Calculated properties

A Hf atom occupying a Si lattice site in β-Si3N4 (charge -1, spin 1/2, about Cs symmetry, nucleus: Hf with 5 N at 2.00 to 2.72 Å, part of the defect and with the most spin) was studied in PBEsol on HSE06 geometries (remark: hardly checked against measurements for such a metal; the orbital term is left out, and may be large; the isotropic part lacks core polarization), where its A_iso(¹⁷⁷Hf) equals 36.7 MHz and its ¹⁷⁷Hf dipolar HFC A_dip (A∥ = A_iso + 2A_dip) equals 14.5 MHz.
Within ωB97M-V with measured sublimation enthalpies and rev-vdW-DF2's formation energy of the solid, the reaction Ti(C6H6)2(g) + 2 SiH4(g) → TiSi2(s) + 2 C6H6(g) + 4 H2(g) (remark: this method missed its lab check) is found to have an enthalpy of reaction at 298 K of -2.81 eV.
Within r2SCAN+rVV10//rev-vdW-DF2, Ir(211) with adsorbed CHCHCCCHC (remark: the same calculation in rev-vdW-DF2 missed its lab check) is found to have an energy of formation from CH4(g) and H2(g) of 6.31 eV.
Within transition-state theory on RPBE//r2SCAN+rVV10, the etch step *AuCl2 + *Cl → AuCl3(g) (the Au is an adatom, and takes Cl from the terrace) on Au(111) with a terrace Cl coverage of 5.2 nm⁻² (1.16 nm² supercell) (remark: not checked against measurements; the products lie above the transition state; the saddle may be that of another motion) is found to have a log10 of the rate coefficient for barrier crossing in s⁻¹ at 25 °C of 2.8, a log10 of the rate coefficient for barrier crossing in s⁻¹ at 250 °C of 6.9 and a log10 of the rate coefficient for barrier crossing in s⁻¹ at 600 °C of 9.2.
θ-Al2Cu (I4/mcm, #140) (J ⟂ [100] within the (001) surface plane, single crystal, Fuchs-Sondheimer-type diffuse surfaces with p = 0) was studied in r2SCAN + a Boltzmann size-effect model (remark: not checked against measurements; its bulk resistivity comes from a calculation that missed its lab check), where its line resistivity at 295 K (5 nm CD, aspect ratio 1) equals 25.8 μΩ cm, its line resistivity at 295 K (10 nm CD, aspect ratio 1) equals 15.5 μΩ cm and its line resistivity at 295 K (20 nm CD, aspect ratio 1) equals 10.3 μΩ cm.
Within CCSD(T)//ωB97X-D3(BJ), the gas-phase electron-impact dissociative ionization IrO2H + e⁻ → H⁺ + IrO2 + 2e⁻ (remark: not checked against measurements; some of this molecule's thresholds have a large triples correction) is found to have a thermochemical onset at 0 K of 17.12 eV.
A top Si atom (originally bonded to 4 O) carrying 1 tfac (the surface has 1 H on its O atoms; tfac = trifluoroacetylacetonate) on amorphous SiO2 with 1.4 free OH per nm² (1.45 nm² supercell) was studied in r2SCAN+rVV10 (remark: one patch of a glass that a learned potential made; the site is in a strained three-membered ring; the surface is metastable, as it has a lower form), where its Si Bader charge equals 3.35 e, its sum of the Bader charges of the ligands equals -0.83 e, its outward relaxation of the Si atom equals -0.31 Å, its smallest bond length linking the silicon atom to the surface equals 1.60 Å and its number of remaining Si–surface bonds equals 2.
A Si-on-C antisite defect in 4H-SiC (P6_3mc, #186) (4H structure, net charge 0, C3v-symmetric geometry) was studied in HSE06 at r2SCAN's lattice, where its average distance between the defect Si atom and 4 neighboring Si atoms equals 2.148 Å.
gaseous TaMeCl3⁻ (triplet, anion of: trichloro(methyl)tantalum) was studied in PBE0-D3(BJ)//ωB97X-D3(BJ) (remark: the singlet is spin-contaminated, so the true gap may differ much; a ground state's spin is unsure), where its electronic energy difference (singlet minus triplet) equals 0.19 eV.
the surface step Al(Me-amd)(CH3)2(ads) → Al(Me-amd)(CH3)(ads) + CH3(ads) on the Al/Ir termination of IrAl(110) (Me-amd: N,N'-dimethylacetamidinate) was studied in rev-vdW-DF2 (remark: this method missed its lab check; the barrier may be too low, as DFT didn't follow the whole path), where its activation energy (Ea) relative to the adsorbed reactant state equals 0.39 eV and its transition-state energy relative to the gas-phase reactant equals -1.59 eV.
Within r2SCAN+rVV10, an isolated Ru adatom on a pseudomorphic Ti monolayer on Ta(110) (remark: not checked against measurements; the added element's arrangement is assumed) is found to have a lowest-barrier direction's hop activation energy of 0.518 eV.
Within transition-state theory on r2SCAN+rVV10, the reaction PH3(g) → PH2* + H* (dissociative adsorption; PH2 goes to the Si atom and H to the Ge atom) at neighbouring atoms of two dimers in one row (bare Si and bare Ge) on clean Si(001)-2×1 (2.36 nm² cell) (remark: this method missed its lab check on barriers; a state with two lone dangling bonds may have a lower, spin-polarized form) is found to have a log10[k(400 °C)/s⁻¹], starting from the adsorbed state of 8.8, a log10[k(600 °C)/s⁻¹], starting from the adsorbed state of 9.7, a log10[k(800 °C)/s⁻¹], starting from the adsorbed state of 10.2 and a log10[k(1000 °C)/s⁻¹], starting from the adsorbed state of 10.6.
the gas-phase reaction Ti(SH)4 → Ti(SH)3 + SH was studied in a collision-limit estimate on ωB97M-V//PBE0-D3(BJ) (remark: not checked against measurements; unsure, as CCSD(T) disagrees), where its log10 of an upper bound on the high-pressure rate constant in s⁻¹ at 200 °C equals -11.5, its log10 of an upper bound on the high-pressure rate constant in s⁻¹ at 300 °C equals -6.2 and its log10 of an upper bound on the high-pressure rate constant in s⁻¹ at 400 °C equals -2.5.
[NbO(C2H4NO2)(OH)2(H2O)] (solvent: water) (distorted octahedral, singlet, ligand bound by 1 amine N and 1 carboxyl O; ligand, in any protonation state: glycinate) was studied in ωB97M-V/SMD//B3LYP-D4 with no outer waters, where its Nb partial atomic charge (IAO) equals 1.81 e, its intrinsic atomic orbital charge on the glycinate ligand equals -0.42 e, its mean IAO charge of the hydroxo ligands equals -0.42 e, its q_IAO(H2O ligand) equals 0.12 e, its O(oxo) IAO charge equals -0.67 e and its q_IAO(most positive H) equals 0.432 e.
Within ωB97M(2)//PBE0-D3(BJ), the gas-phase reaction AuI → Au + I (remark: not checked against measurements) is found to have an enthalpy of bond dissociation at 298 K of 229.6 kJ mol⁻¹.
Within r2SCAN meta-GGA, a defect pair of interstitial O and a Hf atom occupying an In lattice site in monoclinic ZnGaInO4 (P2/m, #10) (Ga and Zn ordered in rows, charge +1, on the In site with 6 O at 2.17 to 2.23 Å and the O site with 1 Ga at 1.94 Å and 3 In at 2.21 to 2.23 Å, atom: Hf with 7 O at 2.07 to 2.35 Å, part of the defect) is found to have a net Bader charge on Hf in the ground state of 2.65 e.
Within PBE0-D3(BJ)//ωB97X-D3(BJ), the gas-phase reaction Zr(N(CH3)2)4 + Si(NH2)4 → Zr(NHSi(NH2)3)(N(CH3)2)3 + HN(CH3)2 (second reactant: a molecular model of an amino group; surface modeled: silicon nitride) (remark: not checked against measurements; the new group bends back onto the metal, which a surface may not allow) is found to have a ΔHr(T = 298 K) of -39.2 kJ mol⁻¹.
A N atom occupying an O lattice site in monoclinic ZrO2 (charge +4, at a 3-fold site of O, C1 symmetry, local vibrational mode: the highest of 2) was studied in r2SCAN meta-GGA (remark: its lab check passed, but had no case like this), where its vibrational frequency in the harmonic approximation equals 1118 cm⁻¹ and its harmonic LVM frequency (defect nitrogen as ¹⁵N instead of ¹⁴N) equals 1096 cm⁻¹.
the AbbA AcB structure of the antiparallel (AP) bilayer with ZrS2 above GaSe (stacking notation starts at the bottom, capitals mark anions, common in-plane lattice imposed on the layers) was studied in rev-vdW-DF2 (remark: not checked against measurements), where its dipole potential step (upper vacuum relative to lower vacuum) equals -164.6 mV.
O-vacancy defect in a-In-Ga-Zn-O of metal composition In:Ga:Zn = 3:1:2 (atomic) (structure 6, 168 atoms per cell) was studied in HSE06 (relaxed in HSE06) (remark: a learned potential made the glass; not checked against measurements; corrected for the glass's own relaxation; a lower path may be missing), where its long-range migration barrier from the lowest-energy site, charge state +2 equals 1.44 eV.
Si on Ga's site next to a vacancy of N in wurtzite GaN (P63mc) (net spin 1 μB at charge +1 and 0 μB at charge 0) was studied in HISS (remark: the pair isn't bound at some charges; such values missed their lab check), where its emission FWHM at 0 K for hole capture in charge state 0 equals 0.42 eV.
A defect pair of a vacancy on the O sublattice and a N-on-O antisite defect in orthorhombic Si2N2O (Cmc2_1, #36) (q = +2, S = 1/2, approximate Cs symmetry) was studied in DD-PBE0 on HSE06 geometries, where its total net spin on nitrogen atoms equals 0.99 electrons, its total net spin on oxygen atoms equals 0.01 electrons and its total net spin on silicon atoms equals 0.01 electrons.
Within scalar-relativistic MP2, the isolated neutral S–Ir diatomic system (lowest electronic state obtained, classical binary collision, repulsive part of the potential only, energy in the centre-of-mass frame) (remark: not checked against measurements) is found to have a transport cross section at 100 eV of 3.93 Å², a transport cross section at 300 eV of 2.54 Å² and a transport cross section at 1000 eV of 1.38 Å².
AlMe3 adsorbed on hydroxylated wurtzite ZnO(10-10), with 3.0 terminal OH, 3.0 bridging OH and 3.0 H2O per nm² (associative (non-dissociative) adsorption at 0.75 nm⁻²) was studied in HSE06-D3//r2SCAN+rVV10 (remark: not checked against measurements; counts from the monomer, though the vapour can be largely dimers; a bond of the surface opens), where its adsorption energy (negative if bound) equals -1.62 eV.
anatase TiO2 co-doped with 2 V on Ti and 2 N on O sites per 8 formula units (most favorable arrangement found, P21 symmetry, no external stress) was studied in r2SCAN+rVV10 (remark: not checked against measurements), where its smallest unit-cell parameter equals 3.794 Å, its median of the lattice constants a, b and c equals 3.794 Å, its largest lattice constant equals 9.343 Å, its formula-unit volume equals 33.63 Å3 and its max. displacement from ideal site equals 0.31 Å.
A H interstitial in GaAs (charge 0, spin 1/2, about C3v symmetry, nucleus: Ga with 4 As at 2.43 to 2.46 Å, 6.8 Å from the atom with the most spin, mean of 3 alike) was studied in HSE06 hybrid DFT (remark: this charge is never the stable one; the isotropic part lacks core polarization), where its isotropic hyperfine parameter a(⁶⁹Ga) equals 62.9 MHz and its dipolar hyperfine coupling T(⁶⁹Ga) (A∥ = A_iso + 2T) equals 1.94 MHz.
Within transition-state theory on rev-vdW-DF2//r2SCAN+rVV10 (no better than guessing on published processes), the initial uptake of MoCl5 after the inhibitor benzaldehyde (100 Pa; a layer with a one-molecule gap in each cell wherever it stays) on pristine W(110) compared with an amorphous Si3N4 surface carrying 4.3 NH2 and 4.3 NH groups per nm² (10 Pa precursor partial pressure) (remark: this method missed its lab check on sticking probabilities; first steps on ideal surfaces, not a film's selectivity; one patch of a glass that a learned potential made; the limits are for a further step that takes 1 s or no time; the slab has a lower form; this approach missed its lab check on selectivity; uptake on Si3N4 may be too high; uptake on W(110) may be too high) is found to have a lower limit of log10 r_uptake(W(110)) − log10 r_uptake(Si3N4) at 550 °C of 0.4 and a log10(uptake rate on W(110) / uptake rate on Si3N4) at 550 °C, upper limit of 1.4.
Within HSE06 (relaxed in HSE06), O interstitial in amorphous In-Ga-Zn-O (In:Ga:Zn = 2:1:1) (at a site where it rests at charge 0 as a peroxide ion, with O bonded to In at 2.19 Å, In at 2.19 Å, and O bonded to Zn at 1.94 Å, Zn at 2.04 Å) (remark: a learned potential made the glass; not checked against measurements, and a related check on crystals missed; one site in one model) is found to have an effective U parameter (correlation energy) of -0.68 eV.
Within LAK on r2SCAN geometries, an O atom (bonded to 4 In; 2.96 Å from the defect) at interstitial H (charge +1; as a hydroxyl; nearest metals In at 2.6 Å, In at 2.7 Å, In at 2.7 Å, Ga at 2.9 Å and In at 3.0 Å) in amorphous In-Ga-Zn-O (In:Ga:Zn = 10:1:1) (remark: such values missed their lab check; a learned potential made the glass) is found to have a C_Q (e²qQ/h) of ¹⁷O of 1.52 MHz.
Within ωB97M-V//ωB97X-D3(BJ), the gas-phase dissociative ionization e⁻ + InCl2(OEt) → InCl(OEt)⁺ + Cl + 2 e⁻ (remark: not checked against measurements) is found to have a thermochemical onset at 0 K of 11.28 eV.
Within r2SCAN meta-GGA, F at the asymmetric 104° grain boundary (2 -3 5)/(-1 0 -1) in MnP-type NiSi (lowest arrangement found, 3.16 solute atoms per nm²) (remark: not checked against measurements; the solute changed the boundary's structure; may depend on the cell's size) is found to have a mean energy change per solute atom on segregation from its lowest-energy site in bulk NiSi (negative if trapped) of -3.19 eV.
initially clean RuO2(110) with 3.4 nm⁻² of O replaced, each by 2 Cl (1.18 nm² supercell) was studied in r2SCAN+rVV10 (remark: its electronic state is in doubt), where its back bonds broken per computational cell equals 0.0.